Simulation summary

sodium peroxide (NaO) in Immm, (010)-oriented surface, 14.5 Å film
functional: hybrid DFT (HSE06)
CBM depth below vacuum: 1.7 eV

potassium hexabromoosmate (K2OsBr6) in C2/m, (001)-oriented surface, 11.9 Å film
functional: hybrid DFT (HSE06)
CBM depth below vacuum: 4.6 eV

K2Pd3Te4 in Fmmm, (001)-oriented surface, 13.5 Å film
functional: hybrid DFT (HSE06)
CBM depth below vacuum: 2.9 eV

InGa3P3Sb in P3m1, (11-20)-oriented surface, 6.0 Å film
functional: DFT (r2SCAN)
CBM depth below vacuum: 4.5 eV

MgSnSb2 in I-42d, (110)-oriented surface, 6.9 Å film
functional: DFT (PBEsol)
CBM depth below vacuum: 4.6 eV

In5Ga3Te2Se6 in Cm, two-dimensional (2D) nanosheet, 2 layers
functional: HSE06+D3
remark: doubtful
CBM depth below vacuum: 4.0 eV

disodium cyanamide (Na2CN2) in C2/m, (010)-oriented surface, 19.8 Å film
functional: HISS
CBM depth below vacuum: 1.0 eV

LaNiBi in F-43m, (110)-oriented surface, 9.4 Å film
functional: DFT (PBEsol)
CBM depth below vacuum: 3.0 eV

BaCa3Se4 in P4/mmm, (110)-oriented surface, 6.1 Å film
functional: rev-vdW-DF2
CBM depth below vacuum: 2.3 eV

AgInSTe in Cc, (010)-oriented surface, 13.0 Å film
functional: HSE12
CBM depth below vacuum: 4.1 eV

calcium metatantalate (CaTa2O6) in C2/m, (010)-oriented surface, 5.7 Å film
functional: DFT (r2SCAN)
CBM depth below vacuum: 2.4 eV

In3Ga3S2Te4 in Cm, two-dimensional (2D) nanosheet, 3 layers
functional: rVV10
CBM depth below vacuum: 4.6 eV

yttrium fluoroselenide (YSeF) in P4/nmm, (101)-oriented surface, 10.1 Å film
functional: EV93
CBM depth below vacuum: 2.1 eV

Cs2MnBr6 in Fm-3m, (111)-oriented surface, 12.2 Å film
functional: HISS
CBM depth below vacuum: 5.6 eV

ZrTiI4 in Cm, sheet, 1 layer
functional: rVV10
CBM depth below vacuum: 4.0 eV

Ba2TaN3 in C2/c, (001)-oriented surface, 6.6 Å film
functional: HSE12s
CBM depth below vacuum: 1.5 eV

Ag2GeTe3 in Cmc21, (110)-oriented surface, 13.2 Å film
functional: HISS
CBM depth below vacuum: 4.3 eV

CsK2Cl3 in Immm, (010)-oriented surface, 13.1 Å film
functional: optPBE-vdW
CBM depth below vacuum: 1.7 eV

Cu2HfS3 in C2/m, (110) surface, 10.8 Å film
functional: SOGGA
CBM depth below vacuum: 4.4 eV

lithium hafnium chloride (Li2HfCl6), substitutional S on the Cl site (S(Cl)) in a sheet, 1 in 24
functional: HSE12s
CBM depth below vacuum: 6.0 eV

RbLiWO4 in I-4, (100)-oriented surface, 11.5 Å film
functional: DFT (r2SCAN)
CBM depth below vacuum: 1.8 eV

InSbO3 in R3m, (11-20)-oriented surface, 8.9 Å film
functional: hybrid DFT (HSE06)
CBM depth below vacuum: 3.7 eV

Hg2SiTe4 in I-42m, (101)-oriented surface, 5.6 Å film
functional: hybrid DFT (HSE06)
CBM depth below vacuum: 3.6 eV

CdZn4S3Te2 in Imm2, (010)-oriented surface, 6.1 Å film
functional: DFT (PBEsol)
CBM depth below vacuum: 3.9 eV